DFT results

Ba₂SiTe₂S₂ [P2₁/m] by r²SCAN+rVV10, without spin-orbit coupling, averaged at 300 K, over all directions -> mean hole mass 0.71 mₑ
LaBiAl₂O₆ [Cmc2₁] by r²SCAN, averaged at 300 K, over all directions -> mean hole mass 1.73 mₑ
Zn₂Sb(BO₃)₃ [P3̄c1] by r²SCAN+rVV10, averaged at 300 K -> mean hole mass 2.24 mₑ
MgGa2SiN4 [I-42m] by r²SCAN, averaged at 300 K, over all directions -> mean hole mass 1.24 mₑ
MgBeS₂ [I4̄2d] by r²SCAN, averaged at 300 K, over all directions -> mean hole mass 1.09 mₑ
tetragonal SiS₂ [I4̄2d] by r²SCAN+rVV10, without spin-orbit coupling, averaged at 300 K, over all directions -> mean hole mass 1.29 mₑ
LiSbO3 [R3c] by r²SCAN+rVV10, averaged at 300 K -> mean hole mass 2.78 mₑ
NaGaSe₂ [Pna2₁] by r²SCAN+rVV10, without spin-orbit coupling, averaged at 300 K, over all directions -> mean hole mass 1.09 mₑ
Cd(SH)Cl [P6₃mc] by r²SCAN+rVV10, averaged at 300 K -> mean hole mass 2.10 mₑ
tetragonal SrC₂ [I4/mmm] by r²SCAN, averaged at 300 K, over all directions -> mean hole mass 3.08 mₑ
Ag₃InF₆ [R3̄] by r²SCAN+rVV10, averaged at 300 K -> mean hole mass 19.86 mₑ
BaSrCoUO₆ [P1̄] by r²SCAN+U, without spin-orbit coupling, averaged at 300 K, over all directions -> mean hole mass 1.88 mₑ
ZnAl₂As₂Te [Cmc2₁] by r²SCAN, without spin-orbit coupling, averaged at 300 K, over all directions -> mean hole mass 0.65 mₑ
SrAg2Sn2Cl8 [Pnn2] by r²SCAN+rVV10, without spin-orbit coupling, averaged at 300 K, over all directions -> mean hole mass 2.91 mₑ
Cs3AuI2 [P4/mmm] by r²SCAN+rVV10, without spin-orbit coupling, averaged at 300 K, over all directions -> mean hole mass 0.91 mₑ
w-BN [P63mc] by r²SCAN+rVV10, without spin-orbit coupling, averaged at 300 K, over all directions -> mean hole mass 0.92 mₑ